WPt3 in I4/mmm, (100) surface, 3.9 Å film
functional: PBE
surface energy: 2.02 J/m2

ilmenite-type zinc metagermanate (11-20) surface, 10.0 Å thick film
functional: LDA
remark: doubtful: it includes the strain energy of another functional's geometry
surface energy: 1.51 J/m2

In3La (1 1 1) surface in Pm-3m, 5.4 Å thick film
functional: PBE
remark: doubtful: it includes the strain energy of another functional's geometry
surface energy: 0.72 J/m2

alpha-vanadium pentoxide (0 1 0) surface in Pmmn, 5.8 Å thick film
functional: PBEsol
surface energy: 0.71 J/m2

TiW (1 0 0) surface in Cmmm, 6.3 Å thick film
functional: PBEsol
surface energy: 3.00 J/m2

lanthanum yttrium oxide (0 1 0) surface in P2_1/m, 5.6 Å thick film
functional: vdW-DF-C09
surface energy: 1.56 J/m2

CHf4N (0 1 0) surface in Cmmm, 7.6 Å thick film
functional: PBE
surface energy: 2.12 J/m2

C2GeSn (11-20) surface in R3m, 3.4 Å thick film
functional: PBE
surface energy: 0.66 J/m2

MoO2V (10-10) surface in P-3m1, 4.7 Å thick film
functional: PBE
remark: doubtful: the cells may differ in a second way, such as a distortion that only some of them made, so their differences needn't come from the stated change
surface energy: -0.33 J/m2

cadmium hafnate (0 0 1) surface in C2/m, 14.1 Å thick film
functional: SevenNet-l3i5 (machine-learned potential)
surface energy: 0.85 J/m2

titanium monosilicide (1 0 0) surface in Cmmm, 9.1 Å thick film
functional: PET-OMat-S (machine-learned potential)
surface energy: 1.49 J/m2

cristobalite-type germanium dioxide (1 0 0) surface in P4_12_12, 5.0 Å thick film
functional: PBE
remark: doubtful: it includes the strain energy of another functional's geometry
surface energy: 0.45 J/m2

Sc2InN3 in C2/m, (100) surface, 4.7 Å film
functional: LDA
surface energy: 2.64 J/m2

Ge2IrNi (1 0 0) surface in Pmn2_1, 7.3 Å thick film
functional: r²SCAN
remark: doubtful: it includes the strain energy of another functional's geometry
surface energy: 1.76 J/m2

VPtNi in C2/c, (001) surface, 8.5 Å film
functional: PBEsol
surface energy: 2.38 J/m2

C2SiTi (11-20) surface in P6_3mc, 8.0 Å thick film
functional: PBE
surface energy: 1.77 J/m2

CoFeNi (0 1 0) surface in Imm2, 7.0 Å thick film
functional: PET-OMat-S (machine-learned potential)
surface energy: 2.48 J/m2

gamma''-NbNi3 (1 0 0) surface in I4/mmm, 5.4 Å thick film
functional: vdW-DF-C09
remark: doubtful: it includes the strain energy of another functional's geometry
surface energy: 3.28 J/m2

MoTaW (1 1 0) surface in Fmm2, 6.6 Å thick film
functional: PBE
surface energy: 3.27 J/m2

GeO4Si (1 0 0) surface in Cmmm, 12.3 Å thick film
functional: r²SCAN
surface energy: 1.33 J/m2

Ru2TaTi (1 1 0) surface in P4/mmm, 6.6 Å thick film
functional: PET-OMAD-S (machine-learned potential)
surface energy: 2.44 J/m2

sodium tetrasulfide (1 1 0) surface in I-42d, 3.4 Å thick film
functional: PBE
surface energy: 0.20 J/m2

B1 lutetium monosulfide (1 1 0) surface, 11.3 Å thick film
functional: PBE
remark: doubtful: it includes the strain energy of another functional's geometry
surface energy: 0.96 J/m2

Ag2Al5Cu2Ni (0 1 0) surface in Cm, 4.1 Å thick film
functional: PBEsol
surface energy: 1.36 J/m2